{"formula": "CuYP", "sg": "P-6m2, #187", "xc": "HISS", "calculated band gap [eV]": 0.00}
{"formula": "Mg2LaSi2", "sg": "P4/mmm", "xc": "r2SCAN", "resistivity at 300 K [μΩ cm]": 20.9}
{"formula": "Na4OBrI", "sg": "I4mm, #107", "xc": "LDA", "electron effective mass [m_e]": 0.28}
{"formula": "Cs2SbO3F", "sg": "I4mm, #107", "xc": "r²SCAN+D3(BJ)", "remark": "doubtful: it includes the strain energy of another functional's geometry", "formation energy [eV/atom]": -1.98}
{"formula": "TlPN2", "sg": "Fd-3m", "xc": "DD-PBE0", "calculated smallest direct gap [eV]": 1.942}
{"formula": "Au5Sc", "sg": "P4/mmm, #123", "case": "on the lattice of YAu5", "xc": "MS2", "density of states within about 0.2 eV of the Fermi level [states/eV per atom]": 0.365}
{"formula": "Cu3Sb", "sg": "P63/mmc", "xc": "AM05", "density of states within about 0.2 eV of the Fermi level [states/eV per atom]": 0.273}
{"formula": "In2LuBa", "sg": "P4/mmm, #123", "xc": "r2SCAN", "density [g/cm³]": 7.297, "mean distance to the nearest neighbour [Å]": 3.317, "lattice constant a [Å]": 3.903, "lattice constant c [Å]": 8.096, "mean distance from the Lu site to its 8 nearest neighbours [Å]": 3.194}
{"formula": "La2Ir2GeSi", "sg": "P4mm", "xc": "PBEsol", "formation energy [eV/atom]": -0.88}
{"formula": "Na2SnO3 (sodium metastannate)", "sg": "C2/c, #15", "xc": "HSE06", "calculated band gap [eV]": 3.67}
{"formula": "ordered Si0.5Ge0.5", "sg": "P4322, #95", "case": "-1.2% uniaxial strain along [001]", "xc": "Tersoff (force field)", "energy relative to the unstrained cell [meV/atom]": 1.021, "uniaxial stress, positive in tension [GPa]": -1.271}
{"formula": "WBaSe4", "sg": "I41/amd, #141", "case": "-1% biaxial strain in the (001) plane", "xc": "LAK", "calculated smallest direct gap [eV]": 1.284}